Task: estimate the r²SCAN result for YMgNiCu [F-43m, cubic].
Answer: reflectivity for light of wavelength 450 nm 43 %, reflectivity for light of wavelength 550 nm 67 %, reflectivity for light of wavelength 633 nm 63 % and reflectivity for light of wavelength 650 nm 63 %